First-principles data

When the PtCu8 (001) surface (space group I4/mmm, #139) (7.3 Å film) is calculated with hybrid DFT (HSE06) (remark: doubtful), the work function is 4.5 eV.

When the Hf2Sn (001) surface (space group I4/mmm, #139) (14.4 Å film) is calculated with rev-vdW-DF2, the work function is 4.1 eV.